orthorhombic Cs2MnTe2 (Ibam) / r²SCAN+rVV10 / density: 4.47 g/cm³ / energy above competing phases: -33 meV/atom / cohesive energy: 3.12 eV/atom
AcH2 (Fm-3m) / r2SCAN meta-GGA / density: 7.34 g/cm³ / energy above competing phases: -12 meV/atom / cohesive energy: 3.42 eV/atom / states at Fermi level: 0.29 per eV per atom [observed: density 8.35 g/cm³ (CaF2 type, hydrogen content uncertain, AcH2+x, X-ray diffraction)]
tetragonal ordered Cs0.5K0.5ClF (P4/mmm) / r2SCAN meta-GGA / density: 3.01 g/cm³ / energy above competing phases: 33 meV/atom / cohesive energy: 2.96 eV/atom
monoclinic Sr2InSbO6 (P21/c) / r2SCAN meta-GGA / density: 6.30 g/cm³ / energy above competing phases: -45 meV/atom / cohesive energy: 4.98 eV/atom [observed: Sr2InSbO6 (cubic, Fm-3m): density 6.34 g/cm³]
trigonal Ba2NBr (P-3m1) / r²SCAN+rVV10 / density: 5.46 g/cm³ / energy above competing phases: -58 meV/atom / cohesive energy: 4.18 eV/atom
monoclinic Li11BiO7 (C2/c) / r2SCAN meta-GGA / density: 3.69 g/cm³ / energy above competing phases: 34 meV/atom / cohesive energy: 3.96 eV/atom
monoclinic GeAsS (C2/m) / r²SCAN+D4 / density: 3.96 g/cm³
orthorhombic SrS3 (strontium trisulfide) (Imm2) / r2SCAN meta-GGA / density: 2.79 g/cm³
tetragonal PrNi2Si2 (I4/mmm) / r2SCAN meta-GGA / density: 6.59 g/cm³ / energy above competing phases: -40 meV/atom / states at Fermi level: 0.62 per eV per atom
tetragonal ThOs2Si2 (I4/mmm) / r2SCAN meta-GGA / density: 12.75 g/cm³ / energy above competing phases: -146 meV/atom / cohesive energy: 7.13 eV/atom / states at Fermi level: 0.49 per eV per atom
trigonal CsLa2GeCl2 (P-3m1) / r²SCAN+rVV10 / density: 4.83 g/cm³ / energy above competing phases: 41 meV/atom / cohesive energy: 4.46 eV/atom / states at Fermi level: 0.27 per eV per atom
trigonal Cs3As5O9 (P31m) / r²SCAN+rVV10 / density: 4.12 g/cm³ / energy above competing phases: -12 meV/atom / cohesive energy: 4.12 eV/atom
ferroelastic lead orthophosphate / r²SCAN+rVV10 / density: 7.56 g/cm³ / energy above competing phases: -21 meV/atom / cohesive energy: 5.13 eV/atom [observed: density 7.43 g/cm³ (low-temperature monoclinic, single crystal, X-ray density)]
Pb2Si5N8 (Pmn21) / r2SCAN meta-GGA / density: 5.98 g/cm³ / energy above competing phases: 73 meV/atom / cohesive energy: 5.41 eV/atom
orthorhombic GeBrF (Pnma) / r2SCAN meta-GGA / density: 3.86 g/cm³ / energy above competing phases: 56 meV/atom / cohesive energy: 3.36 eV/atom
orthorhombic K4P3 (Cmcm) / r²SCAN+rVV10 / density: 2.02 g/cm³ / energy above competing phases: 6 meV/atom / cohesive energy: 2.57 eV/atom / states at Fermi level: 0.29 per eV per atom